Compound; Space group; Theory; Theoretical Eg [eV]
Bi4SnSr; No. 12; r2SCAN+rVV10; 0.00
PuAu2Cl6; No. 15; HSE06 hybrid DFT; 0.31
Co3Cu5Sr5Ba3O24; No. 1; HSE06 hybrid DFT; 0.00
Sn2Sb2Te4S; No. 164; HSE06 hybrid DFT; 0.34